SrMgO₂ [R3̄m, no. 166] by SevenNet-l3i5 (machine-learned potential) → bulk modulus 88 GPa
Zn2SeTe [P3m1], +2% biaxial strain in the (10-10) plane by GLLB-SC → hole mass (harmonic mean over directions) 0.226 m_e
L12 Pt₃Ga [Pm3̄m, no. 221], uniaxially strained by +4.5% along [001] by DFT (PBEsol) → density of states within about 0.2 eV of the Fermi level 0.714 states/eV per atom, mean Fermi velocity 3.311 10⁵ m/s
Sn₂Pb₃Si₃ [R3m, no. 160], (0001) plane strained biaxially by +2% by PET-MAD-S 1.6 (machine-learned potential) → energy relative to the unstrained cell 7.256 meV/atom, mean in-plane stress, positive in tension 1.782 GPa
GeScInSe₄ [I4̄m2, no. 119] by DFT (PBEsol) → volume 23.5 Å³/atom
MgFeO3 [R-3], +4.5% biaxial strain in the (0001) plane by DFT (PBE) → theoretical band gap 0.00 eV
WMo₂S₆ [Cm, no. 8] by GFN1-xTB (tight binding) → theoretical band gap 1.20 eV
MgZnSn₂O₆ [R3, no. 146], (0001) plane strained biaxially by +2.4% by DFT (PBEsol) → mean electron effective mass 0.22 m_e
TaNbWC₃ [P3m1, no. 156] by DFT (PBEsol) → volume 10.7 Å³/atom
MgMn₅S₃Se₃ [P3m1, no. 156], (101̄0) plane strained biaxially by -1.5% by DFT (PBE) → lattice constant c 19.63 Å, density 3.643 g/cm³, mean distance to the nearest neighbour 2.470 Å, shortest distance from Mn to its first shell of neighbours 2.399 Å, longest distance from Mn to its first shell of neighbours 2.574 Å, strain normal to the (10-10) plane 1.731 %
ZrRuSi₂ [P4/mmm, no. 123] by DFT (PBE) → density of states within about 0.2 eV of the Fermi level 0.544 states/eV per atom, mean Fermi velocity 5.021 10⁵ m/s
Sn₂Ge₃SSe₄ [Cm, no. 8], (001) plane strained biaxially by +1% by DFT (r2SCAN) → theoretical smallest direct gap 0.268 eV
Ga₂Te₃, two-dimensional (2D) nanosheet by PBE+D4 → density of states within about 0.2 eV of the Fermi level 0.476 states/eV per atom
CdSn₅O₆ [Cm, no. 8] by rVV10 → mean electron effective mass 0.46 m_e
SnGeS₂Se₂, two-dimensional (2D) nanosheet by hybrid DFT (HSE06) (remark: doubtful) → ionization energy 6.74 eV
ordered Zr₀.₂₅Ti₀.₇₅Si₂ [Amm2, no. 38], uniaxially strained by -1.5% along [100] by DFT (r2SCAN) → energy relative to the unstrained cell 2.965 meV/atom, uniaxial stress, positive in tension -4.200 GPa